Simulation summary

crystal; system; functional; remark; equilibrium defect charge state across the full band gap of InAs [e]
H_i near the HfO2/InAs(001) interface with In termination; 4.7 Å into the amorphous HfO2 from interface 2, the lower cation-terminated (001) face of InAs against HfO2, bonded to 1 O at charge +1, bonded to 2 Hf at charge -1; r2SCAN; "one site in one model; shallow levels aren't counted"; 1